TiNb2Co [Imm2], on the lattice of TiMo2Co
functional: MACE-MPA-0 (machine-learned potential)
softest optical mode frequency at q = 0 (negative if unstable): 128.9 cm⁻¹

tetragonal Ra4SrO5 [I4/m, No. 87], at the lattice parameters of Ba4SrO5
functional: r2SCAN meta-GGA
softest optical mode frequency at q = 0 (negative if unstable): 60.59 cm⁻¹
mean high-frequency relative permittivity: 4.029
long-wavelength index of refraction (isotropic average): 2.007
birefringence (ne − no): 0.018

rhombohedral Rb4SeTe [R-3m, No. 166]
functional: r2SCAN meta-GGA
softest optical mode frequency at q = 0 (negative if unstable): 34.65 cm⁻¹
mean high-frequency relative permittivity: 3.162
long-wavelength index of refraction (isotropic average): 1.778
birefringence (ne − no): 0.001

Cu4SnSiS6 [Cm]
functional: HSE06 hybrid DFT
softest optical mode frequency at q = 0 (negative if unstable): 59.68 cm⁻¹